Computed values

LDA on r2SCAN+rVV10 geometries predicts that a free-standing (010) film of 5 cation layers cut from polar orthorhombic (Pca21) Hf0.5Zr0.5O2 (polar axis c, Hf and Zr in alternate planes, bare) (remark: not checked against measurements; it may have no barrier to the lower form; only metastable) has a surface formation energy (mean of both faces) of 2.15 J m-2, an excess energy over the monoclinic bulk crystal (space group P21/c) of 756.7 meV per cation and a size of the vacuum-level shift from one face to the other of 0.17 eV.